* molecular N$_{2}$ trapped interstitially in an amorphous In/Ga/Zn oxide, In:Ga:Zn = 4:1:1, Fermi level at the CBM, referenced to gas-phase N$_{2}$: DD-PBE0 (remark: a learned potential made the glass; not checked against measurements; without dispersion) s.d. of the q = 0 defect formation energy (DFE) among sites next to voids 0.33 eV